Within SevenNet-l3i5 (machine-learned potential), ZrPtCu$_2$ (space group P4/mmm) (remark: without LO-TO splitting) is found to have a highest-frequency Γ mode without LO–TO splitting of 165 cm^-1.
ordered PbS$_{0.25}$Se$_{0.5}$Te$_{0.25}$ (space group Pmm2) was studied in HSE06, where its harmonic mean of the directional hole effective masses equals 0.156 m_e.